Calculations on Bi2 Ca4 O1 (I4/mmm, tetragonal) (bands: hse06, direction: fastest, kelvin: 300, field: 300, length: 50, screening: 0.145) with ensemble Monte Carlo (on r2SCAN's valleys corrected by HSE06, with an input set by hand) (remark: with an input chosen by hand, with imaginary phonons left out) yield an average electron velocity over the first 50 nm at 300 kV/cm of 1.39 10⁷ cm/s and an electron drift mobility in the field direction from Monte Carlo simulation of 130 cm²/Vs.
Calculations on inverse spinel Mg2SnO4 (Imma, orthorhombic) with ensemble Monte Carlo (on r2SCAN's valleys corrected by HSE06) yield an average electron velocity over the first 50 nm at 300 kV/cm of 1.77 10⁷ cm/s and a v_drift (electrons, F = 300 kV/cm) of 1.83 10⁷ cm/s.